DFT results

Task: estimate the RPBE on rescaled rev-vdW-DF2 geometries result for substitutional Ge on one Si site 2.7 Å below the Si-terminated IrSi(011) surface (shortest axis b, longest axis c) (remark: the same calculation in rev-vdW-DF2 missed its lab check on pure metals).
Answer: substitution energy of Ge for Si relative to bulk Ge and bulk Si 0.88 eV and E_seg (vs. equivalent site 4.5 Å deep, negative when this site is preferred) 0.03 eV

Task: estimate the CCSD(T)//ωB97X-D3(BJ) result for the gas-phase dissociative electron attachment e⁻ + NHEt → C2H5⁻ + NH (parent molecule: ethylaminyl radical) (remark: not checked against measurements).
Answer: thermochemical threshold at 0 K 3.52 eV

Q: What does optB88-vdW//rev-vdW-DF2 give for the reaction Ti(N(CH3)2)2* + H* → Ti(N(CH3)2)* + HN(CH3)2* on Si/Ti-terminated C54-TiSi2(131) (axes a < b < c) (remark: the same calculation in rev-vdW-DF2 missed its lab check; the saddle has no imaginary mode on a rigid slab; the surface itself rearranges; the saddle is only one stage's, and another may be higher; DFT didn't follow the whole path)?
A: The activation barrier from reactants adsorbed at infinite separation is 1.34 eV.

Task: estimate the ωB97M-V//ωB97X-D3(BJ) result for electron-impact ion-pair formation from gas-phase SiHClBr2 giving SiHBr2⁺ and Cl⁻ (remark: not checked against measurements).
Answer: thermochemical threshold at 0 K 8.64 eV

Q: What does rev-vdW-DF2//r2SCAN+rVV10 give for m-ZrO2(-111) with 4.5 bridging OH nm⁻², after F substitution of 0.8 OH nm⁻² (1.33 nm² supercell)?
A: The E_vac(modified) − E_vac(unmodified), each relative to the potential deep in the slab is 0.31 eV.

Task: estimate the transition-state theory on optB88-vdW//r2SCAN+rVV10 result for the reaction [C4H9O3P]H* + Hf(NEtMe)4 → [C4H9O3P]Hf(NEtMe)3* + HNEtMe (Hf(NEtMe)4 = tetrakis(ethylmethylamido)hafnium) at a full inhibitor layer of butylphosphonic acid (bound by BuPO3H2 + OH* → PC4H10O3* + H2O; 3.4 per nm²), less one molecule per cell, on non-crystalline SiO2 with 4.1 surface OH groups per square nanometer (1.45 nm² slab cell, gas phase at 10 Pa) (remark: not checked against measurements; an upper limit; one patch of a glass that a learned potential made; the slab has a lower form; with estimated vibrations).
Answer: log10 of the reaction probability at 250 °C 0.0

Task: estimate the transition-state theory on optB88-vdW//r2SCAN+rVV10 result for the reaction [C4H10O3P]* + Ru(tmm)(CO)3 → [C4H10O3P]Ru(tmm)(CO)2* + CO (Ru(tmm)(CO)3 = tricarbonyl(trimethylenemethane)ruthenium) at a full inhibitor layer of butylphosphonic acid (bound by BuPO3H2 → PC4H10O3* + ½ H2; 5.9 per nm²), less one molecule per cell, on bare Mo(110) (1.54 nm² cell, gas at 10 Pa) (remark: not checked against measurements; from a constrained structure, not a true saddle; the final products' energy is unknown; the reference layer relaxed to a lower form; with estimated vibrations).
Answer: log₁₀ of the net reaction rate per surface site (s⁻¹) at 150 °C, side reactions ignored -56.5, log₁₀ of the net reaction rate per surface site (s⁻¹) at 250 °C, side reactions ignored -46.3 and log₁₀ of the net reaction rate per surface site (s⁻¹) at 350 °C, side reactions ignored -39.3

Q: What does PBE0-D3(BJ) give for gaseous Al(iPr-amd)I2 (iPr-amd: N,N'-diisopropylacetamidinate)?
A: The Al–N(ligand) bond length at the Al centre is 1.893 Å, the Al–I(ligand) bond length at the Al centre is 2.496 Å, the IAO charge on the central Al is 0.74 e and the q_Bader of the central Al is 2.34 e.

Q: What does transition-state theory on rev-vdW-DF2//r2SCAN+rVV10 give for the reaction MoCl5 → MoCl4* + Cl* at a full inhibitor layer of butylphosphonic acid (bound by BuPO3H2 → PC4H10O3* + ½ H2; 5.7 per nm²), less one molecule per cell, on bare Ru(0001) (1.57 nm² cell, gas at 10 Pa) (remark: not checked against measurements; each molecule is taken to wait as the bound ion; from a constrained structure, not a true saddle; includes a rearrangement of the surface; its electronic state is in doubt; other bonds change too; the adsorbed precursor is ionized, so this holds only at about one per cell; the inhibitors move aside, over an unknown barrier; the reference layer relaxed to a lower form; the top may be a constrained point on the way into the layer; with estimated vibrations)?
A: The log₁₀ of the net reaction rate per surface site (s⁻¹) at 250 °C, side reactions ignored is -11.3, the log₁₀ of the net reaction rate per surface site (s⁻¹) at 400 °C, side reactions ignored is -7.4 and the log₁₀ of the net reaction rate per surface site (s⁻¹) at 550 °C, side reactions ignored is -6.1.

Task: estimate the PBEsol on HSE06 geometries result for a Sn-for-Al substitution in alpha-Al2O3 (charge 0, spin 1/2, about C3 symmetry, nucleus: O with 4 Al at 1.82 to 2.00 Å, 4.21 Å from the atom with the most spin, mean of 3 alike) (remark: this charge is never the stable one).
Answer: ¹⁷O A_iso -9.19 MHz, anisotropic part b of the ¹⁷O hyperfine interaction (A∥ = a_iso + 2b) -1.03 MHz and local spin population from Voronoi analysis 0.007 electrons

Task: estimate the r2SCAN result for an O atom (bonded to 3 In and 1 Zn; 3.89 Å from the defect) at interstitial H (charge +1; as a hydroxyl; nearest metals Zn at 2.5 Å, In at 2.6 Å, Ga at 2.7 Å, In at 2.8 Å and Zn at 2.9 Å) in non-crystalline In–Ga–Zn oxide with [In]:[Ga]:[Zn] = 1:1:4 (remark: not checked against measurements; a learned potential made the glass; without the cell's charged background, about 0.2 eV higher per unit of positive charge; with the core hole its sign may differ).
Answer: initial-state O 1s core-level shift (CLS) from the mean O binding energy in the defect-free film 0.06 eV and O 1s BE shift (initial state only, same atom, defective minus pristine) 0.05 eV

Task: estimate the LC-ωPBE-D3(BJ)/SMD//B3LYP-D4 result for the aqueous cleavage of the In-O bond of [In(OH)3-OSi(OH)3]⁻ (a cluster model of a silicate of In) by HF with H3O⁺ (3 additional explicit water molecules, 1 M preassociated etchant, incoming ligand binds to the metal first) (remark: this method missed its lab check; includes the metal's uptake of water; the metal may hold too few waters; forms with a further bridge, which can be much lower, were left out).
Answer: product-complex free energy at 25 °C, referenced to the free reactants -80.9 kJ mol⁻¹

Q: What does binary-encounter-Bethe (BEB) theory on Hartree-Fock orbitals with an ωB97M-V threshold give for gaseous TaI5 (name: tantalum pentaiodide) (remark: not checked against measurements; its ionization threshold is unsure; Hartree-Fock's electronic state may differ from DFT's)?
A: The k_ion (Maxwellian electrons, kBT = 2 eV) is 1.7e-15 m³/s, the k_ion (Maxwellian electrons, kBT = 3 eV) is 1.2e-14 m³/s, the k_ion (Maxwellian electrons, kBT = 5 eV) is 6.3e-14 m³/s and the k_ion (Maxwellian electrons, kBT = 10 eV) is 2.7e-13 m³/s.

Task: estimate the HISS result for substitutional Cu in α-Ge (total spin moment of 1 μB in the -2 charge state and 0 μB in the -3 charge state) (remark: from an extrapolated curve; such barriers missed their lab check, and real ones can be far lower).
Answer: ΔEb for hole capture, q = -3 (classical, from potential energy curves along the configuration coordinate) 1.14 eV

Q: What does DD-PBE0 + transition-state theory with r2SCAN prefactors give for V_O in a-In-Zn-O (In:Zn = 1:2) (independent structural model 2 with 156 atoms) (remark: a learned potential made the glass; not checked against measurements; corrected for the glass's own relaxation)?
A: The Arrhenius Ea of defect diffusivity D, charge +2, 100–400 °C is 1.16 eV and the log D0 (base 10, D0 in cm²/s) from the Arrhenius relation D = D0 exp(-Ea/kT), q = +2, 100 to 400 °C is -0.5.

Task: estimate the r2SCAN-D4/SMD//B3LYP-D4 with 12 explicit outer waters result for the aqueous equilibrium [Ti(OH)4(H2O)2] + HSO4⁻ + H⁺ ⇌ [TiO(SO4)(H2O)4] + H2O (ligand, in any protonation state: sulfate) (remark: not checked against measurements, and ωB97M-V/SMD's mean absolute error on binding constants is 1.8 log units).
Answer: log_10 K (25 °C) 6.6

Q: What does scalar-relativistic CCSD(T) give for an isolated neutral Mn–Ba atom pair (lowest state identified, atoms colliding head-on, vs. initial relative kinetic energy) (remark: not checked against measurements; less sure, as one determinant describes the pair poorly)?
A: The classical turning point at 3 eV is 2.010 Å.

Task: estimate the PBEsol result for layered hexagonal AlN alloyed with Yb (25% of the cation sublattice), flat layers imposed (stress-free, Al36Yb12N48 SQS supercell, one configuration) (remark: not checked against measurements).
Answer: relative energy with respect to the wurtzite phase 164.5 meV per formula unit

Q: What does HSE06 on r2SCAN+rVV10 geometries give for Pca21-phase Hf0.5Zr0.5O2 doped with 6.25% Y and 6.25% Sc (cation-site basis) and containing 3.12% compensating O vacancies (O-site basis) (zero stress, one Hf14Zr14Y2Sc2O62 SQS supercell, coherent switching path through the t-phase) (remark: the polar phase is strongly distorted)?
A: The computed electronic band gap (at the transition state) is 5.38 eV.

Task: estimate the DD-PBE0 result for substitutional N at the O site in amorphous Ga2O3 (O site originally coordinated by three Ga at 1.79, 1.86 and 1.98 Å, Fermi level at the CBM, relative to ½N2 and ½O2) (remark: a learned potential made the glass; not checked against measurements, and a related check on crystals missed; one site in one model).
Answer: energy required to form the defect in charge state +1 7.55 eV and energy required to form the defect in charge state -1 2.80 eV

Q: What does ωB97M-V//ωB97X-D3(BJ) give for the gas-phase dissociative ionization e⁻ + ZnCl(NMe2) → Zn(NMe2)⁺ + Cl + 2 e⁻ (remark: not checked against measurements)?
A: The thermochemical threshold at 0 K is 11.89 eV.

Q: What does r2SCAN-D4//ωB97X-D3(BJ) give for the gas-phase dissociative ionization e⁻ + POF3 → PF3⁺ + O + 2 e⁻ (remark: not checked against measurements)?
A: The thermochemical threshold at 0 K is 16.70 eV.

Task: estimate the r2SCAN with HSE06 band edges result for a W-for-Ga substitution in ZnInGaO4 (zinc indium gallium oxide) [R3m, no. 160] (remark: an unsure finite-size correction).
Answer: zero-phonon line for hole capture in charge state +2 2.15 eV, structural relaxation energy after a defect of charge +2 captures a hole 0.94 eV, mean phonon energy Eph for capture of a hole by the +2 charge state 80 meV, S (Huang–Rhys, lower bound) for h⁺ capture at q = +2 11.8, classical barrier ΔEb for non-radiative hole capture in the +2 charge state 0.38 eV and FWHM at room temperature of the luminescence from hole capture by a centre of charge +2 0.68 eV

Q: What does scalar-relativistic r2SCAN give for an isolated neutral Mn–Y atom pair (lowest state identified, atoms colliding head-on, vs. initial relative kinetic energy) (remark: not checked against measurements)?
A: The classical turning point at 1 eV is 1.772 Å, the classical turning point at 3 eV is 1.627 Å, the classical turning point at 10 eV is 1.442 Å, the classical turning point at 30 eV is 1.241 Å, the classical turning point at 100 eV is 1.005 Å and the classical turning point at 300 eV is 0.800 Å.

Q: What does PBEsol give for the open [11-2] step on the (111) surface of CoSi2 (cobalt silicide) (fluorite structure, unreconstructed, terrace ending in a whole Si-Co-Si layer, one layer high, from the vicinal (132) surface with terraces 7.5 Å wide, second lowest-energy edge termination in PBEsol at midway chemical potentials, whose least coordinated atom is Si with 5 neighbours, stoichiometric, for the Co atom with 7 neighbours within 2.76 Å)?
A: The atomic shift from the bulk-truncated position perpendicular to the vicinal plane (positive toward the vacuum) is 0.06 Å, the average bond length change relative to bulk is 0.1 % and the centre of gravity of the occupied d states referenced to the Fermi energy is -2.16 eV.

Task: estimate the r2SCAN result for O trapped at a vacancy of N in HfN [Fm-3m] (O next to 6 Hf, including the vacancy's formation, O taken from H2O with release of H2, removed N referred to the pure element) (remark: not checked against measurements).
Answer: energy of solution ΔE_sol (ZPE not included) 1.57 eV and solution energy E_sol including zero-point energy 1.33 eV

Q: What does transition-state theory on optB88-vdW//r2SCAN+rVV10 give for the reaction Mo(CO)6 → Mo(CO)5* + CO* at a full inhibitor layer of hexafluoroacetylacetone (enol) (bound by Hhfac → C5HO2F6* + ½ H2; 2.0 per nm²) on clean W(110) surface (1.48 nm² slab cell, gas phase at 10 Pa) (remark: not checked against measurements; from a constrained structure, not a true saddle; the inhibitors move aside, over an unknown barrier; the product can fall back, so it assumes a further step that takes 1 s; the top may be a constrained point on the way into the layer; with estimated vibrations)?
A: The log₁₀ of the net reaction rate per surface site (s⁻¹) at 150 °C, side reactions ignored is -8.0, the log₁₀ of the net reaction rate per surface site (s⁻¹) at 250 °C, side reactions ignored is -9.5 and the log₁₀ of the net reaction rate per surface site (s⁻¹) at 350 °C, side reactions ignored is -10.4.

Q: What does transition-state theory on optB88-vdW//r2SCAN+rVV10 (no better than guessing on published processes) give for the initial uptake of methoxo(methyl)bis(methylcyclopentadienyl)hafnium after the inhibitor (dimethylamino)trimethylsilane (100 Pa; a layer with a one-molecule gap in each cell wherever it stays) on bare W(110) versus amorphous SiO2 with 4.1 OH per nm² (precursor at 10 Pa) (remark: r2SCAN+rVV10 missed its lab check on sticking probabilities; first steps on ideal surfaces, not a film's selectivity; one patch of a glass that a learned potential made; the limits are for a further step that takes 1 s or no time; the reference surface relaxed to a lower form; the slab has a lower form; this approach missed its lab check on selectivity; uptake on SiO2 may be too high; uptake on W(110) is rough)?
A: The lower limit of log10 of the uptake-rate ratio W(110)/SiO2 at 150 °C is 4.0, the lower limit of log10 of the uptake-rate ratio W(110)/SiO2 at 250 °C is 0.0, the upper limit of the log10 uptake-rate ratio W(110)/SiO2 at 150 °C is 5.1 and the upper limit of the log10 uptake-rate ratio W(110)/SiO2 at 250 °C is 4.9.

Task: estimate the r2SCAN molecular dynamics result for one impact of a neutral 5 eV H atom on monolayer of MoS2 (incident along the normal, aimed at a point 0.1 Å from the highest Mo atom, on a line that passes 1.77 Å from S at the top and 1.80 Å from S at the top, slab at 0 K, depths below the host's highest atom, negative above it) (remark: one trajectory, not a mean).
Answer: rise in potential energy 0.3 fs into the simulation -0.06 eV, rise in potential energy 2.3 fs into the simulation -0.05 eV, rise in potential energy 4.4 fs into the simulation 0.13 eV, rise in potential energy 6.4 fs into the simulation 0.45 eV, rise in potential energy 8.6 fs into the simulation 0.76 eV and rise in potential energy 10.4 fs into the simulation 4.93 eV

Task: estimate the r2SCAN result for an N dangling bond (backed by two Si) with O in place of the N near the interface of Si4O5N2 on Si(001) (3.7 Å into the amorphous Si4O5N2 from interface 2) (remark: one site in one model; shallow levels aren't counted).
Answer: single stable charge state over the full range of EF in the Si gap 0.00 e

Task: estimate the r2SCAN+rVV10 result for the reaction C6H13S* → C6H13* + S* at a full inhibitor layer of hexanethiol (bound by HexSH → C6H13S* + ½ H2; 6.1 per nm²) on bare Cu(111) (1.48 nm² cell) (remark: this method missed its lab check on layers' densities and losses; the products may lie far above their lowest places).
Answer: ΔE_rxn (adsorbed products) 1.42 eV

Task: estimate the HSE06 ΔSCF on r2SCAN geometries result for a Zn atom (with a share of the trapped electrons; neighbours O at 1.90, 1.93 and 2.05 Å; nearest metal In at 2.64 Å; 4.1 Å from the defect) at interstitial H (charge -1; as a hydroxyl; nearest metals Zn at 2.1 Å, In at 2.4 Å, Zn at 2.5 Å, Zn at 2.6 Å and Zn at 2.9 Å) in non-crystalline In–Ga–Zn oxide with [In]:[Ga]:[Zn] = 5:1:6 (remark: not checked against measurements; a learned potential made the glass; the structure isn't a minimum in HSE06; it may ionize in a larger cell; metals trap two of the electrons, and in HSE06 such forms are almost never as stable as charge +1; includes a lasting rearrangement of the glass; without the cell's charged background, about 0.2 eV higher per unit of positive charge).
Answer: Zn 2p XPS binding energy shift vs. the mean over Zn atoms in the defect-free film -0.38 eV